r2SCAN ΔSCF predicts that an In atom (with a share of the trapped electrons; neighbours O at 2.14, 2.18, 2.19 and 2.19 Å; nearest metal Ga at 2.64 Å; 2.55 Å from the defect) at an O vacancy holding one H (charge -1; as H on metal; the missing O was bonded to 1 In, 1 Ga and 2 Zn; nearest metals Zn at 1.7 Å, Ga at 2.0 Å, Zn at 2.3 Å, In at 2.5 Å and Zn at 3.2 Å) in amorphous InGaZnO4 with a low mass density of 4.75 g cm⁻³ (remark: not checked against measurements; a learned potential made the glass; it may ionize in a larger cell; metals trap two of the electrons, and in HSE06 such forms are almost never as stable as charge +1; without the cell's charged background, about 0.2 eV higher per unit of positive charge) has an In 3d chemical shift in binding energy, referenced to the average of all In sites in the defect-free film of -1.00 eV. LAK ΔSCF on r2SCAN geometries predicts that an In atom (with a share of the trapped electrons; neighbours O at 2.14, 2.16, 2.30, 2.31 and 2.38 Å; nearest metal In at 3.02 Å; 3.11 Å from the defect) at interstitial H (charge -1; as a hydroxyl; nearest metals Ga at 2.4 Å, Ga at 2.4 Å, Ga at 2.6 Å, In at 2.9 Å and In at 3.1 Å) in non-crystalline In-Ga oxide of metal composition In:Ga = 1:1 (remark: not checked against measurements; a learned potential made the glass; it may ionize in a larger cell; metals trap two of the electrons, and in HSE06 such forms are almost never as stable as charge +1; includes a lasting rearrangement of the glass; without the cell's charged background, about 0.2 eV higher per unit of positive charge) has an In 3d chemical shift in binding energy, referenced to the average of all In sites in the defect-free film of -0.09 eV. LAK ΔSCF on r2SCAN geometries predicts that an In atom (with a share of the trapped electrons; neighbours O at 2.15, 2.15, 2.20 and 2.54 Å; nearest metal Ga at 2.84 Å; 1.81 Å from the defect) at an O vacancy (charge 0; the missing O was bonded to 2 In and 1 Ga; nearest metals Ga at 1.5 Å, In at 1.8 Å, In at 2.5 Å, Ga at 3.4 Å and Zn at 3.5 Å) in amorphous phase of In-Ga-Zn-O with 3:1:2 cation stoichiometry (remark: not checked against measurements; a learned potential made the glass) has an In 3d chemical shift in binding energy, referenced to the average of all In sites in the defect-free film of 0.05 eV. PBEsol ΔSCF on r2SCAN geometries gives Ca on In's site in bixbyite In2O3 in Ia-3 (charge -1, on the In site with 6 O at 2.18 Å, atom: In with 6 O at 2.14 to 2.26 Å, 3.4 Å from the defect) (remark: such values missed their lab check, which had only other elements) an In 3d XPS chemical shift vs. the equivalent site in the defect-free crystal of -0.40 eV and an In 3d core-level binding energy shift relative to the average over In sites in the perfect crystal of -0.39 eV. LAK ΔSCF on r2SCAN geometries predicts that an In atom (with a share of the trapped electrons; neighbours O at 2.04, 2.11 and 2.16 Å; nearest metal In at 2.84 Å; 3.18 Å from the defect) at interstitial H (charge -1; as a hydroxyl; nearest metals In at 2.6 Å, In at 2.6 Å, In at 2.7 Å, Ga at 2.8 Å and Ga at 2.9 Å) in amorphous In-Ga oxide (In:Ga = 3:1) (remark: not checked against measurements; a learned potential made the glass; it may ionize in a larger cell; metals trap two of the electrons, and in HSE06 such forms are almost never as stable as charge +1; without the cell's charged background, about 0.2 eV higher per unit of positive charge) has an In 3d chemical shift in binding energy, referenced to the average of all In sites in the defect-free film of -0.60 eV. LAK ΔSCF on r2SCAN geometries gives an In atom (with a share of the trapped electrons; neighbours O at 2.20, 2.22, 2.23 and 2.25 Å; nearest metal In at 2.91 Å; 1.82 Å from the defect) at an O vacancy holding one H (charge -1; as H on metal; the missing O was bonded to 2 In, 1 Ga and 1 Zn; nearest metals In at 1.8 Å, In at 1.9 Å, In at 2.7 Å, In at 3.3 Å and Ga at 3.6 Å) in amorphous phase of In-Ga-Zn-O with 5:1:3 cation stoichiometry (remark: not checked against measurements; a learned potential made the glass; it may ionize in a larger cell; metals trap two of the electrons, and in HSE06 such forms are almost never as stable as charge +1; without the cell's charged background, about 0.2 eV higher per unit of positive charge) an In 3d chemical shift in binding energy, referenced to the average of all In sites in the defect-free film of -0.30 eV. HSE06 ΔSCF on r2SCAN geometries gives an In atom (with a share of the trapped electrons; neighbours O at 2.11, 2.14, 2.26 and 2.27 Å; nearest metal In at 3.11 Å; 1.75 Å from the defect) at an O vacancy holding one H (charge -1; as H on metal; the missing O was bonded to 4 In; nearest metals In at 1.7 Å, In at 1.9 Å, In at 2.2 Å, In at 3.1 Å and In at 3.7 Å) in amorphous phase of In-Ga-Zn-O with 10:1:1 cation stoichiometry (remark: not checked against measurements; a learned potential made the glass; it may ionize in a larger cell; metals trap two of the electrons, and in HSE06 such forms are almost never as stable as charge +1; without the cell's charged background, about 0.2 eV higher per unit of positive charge) an In 3d chemical shift in binding energy, referenced to the average of all In sites in the defect-free film of -0.71 eV. LAK ΔSCF on r2SCAN geometries predicts that an In atom (neighbours O at 2.04, 2.04, 2.18, 2.18 and 2.29 Å; nearest metal Zn at 2.92 Å; 2.57 Å from the defect) at interstitial H (charge +1; as a hydroxyl; nearest metals In at 2.6 Å, Ga at 2.6 Å, In at 2.7 Å, Ga at 2.8 Å and In at 2.8 Å) in amorphous In-Ga-Zn oxide (In:Ga:Zn = 2:1:1) (remark: not checked against measurements; a learned potential made the glass; without the cell's charged background, about 0.2 eV higher per unit of positive charge) has an In 3d chemical shift in binding energy, referenced to the average of all In sites in the defect-free film of 0.52 eV. HSE06 ΔSCF on r2SCAN geometries predicts that an In atom (with a share of the trapped electrons; neighbours O at 2.09, 2.12 and 2.19 Å; nearest metal Ga at 2.48 Å; 2.64 Å from the defect) at interstitial H (charge -1; as a hydroxyl; nearest metals Ga at 2.3 Å, Ga at 2.4 Å, In at 2.6 Å, Ga at 2.8 Å and Ga at 3.0 Å) in amorphous In-Ga oxide (In:Ga = 1:5) (remark: not checked against measurements; a learned potential made the glass; metals trap two of the electrons, and in HSE06 such forms are almost never as stable as charge +1; without the cell's charged background, about 0.2 eV higher per unit of positive charge) has an In 3d chemical shift in binding energy, referenced to the average of all In sites in the defect-free film of -0.28 eV. HSE06 ΔSCF predicts that an In atom (bonded to 5 O at 2.19 to 2.35 Å and 1 Ga at 2.96 Å; 1.9 Å from the defect's centre; 4.7 Å into the amorphous InGaZnO4 from the interface) at an O vacancy (charge 0; 6.5 Å into the amorphous InGaZnO4 from the interface) in a stack of non-crystalline HfO2 layer over a non-crystalline InGaZnO4 underlayer (remark: atoms' shifts narrowly missed their lab check; one small model of the interface) has a ΔE_B(In 3d) referenced to the average line position inside the a-InGaZnO4 layer without the defect of -0.08 eV. LAK ΔSCF on r2SCAN geometries predicts that an In atom (neighbours O at 2.10, 2.12, 2.13, 2.15, 2.33 and 2.51 Å; nearest metal Ga at 3.09 Å; 3.2 Å from the defect) at interstitial H (charge +1; as a hydroxyl; nearest metals Ga at 2.4 Å, In at 2.6 Å, In at 2.6 Å, In at 2.9 Å and Ga at 3.2 Å) in amorphous phase of In-Ga-Zn-O with 4:1:1 cation stoichiometry (remark: not checked against measurements; a learned potential made the glass; without the cell's charged background, about 0.2 eV higher per unit of positive charge) has an In 3d chemical shift in binding energy, referenced to the average of all In sites in the defect-free film of 0.22 eV.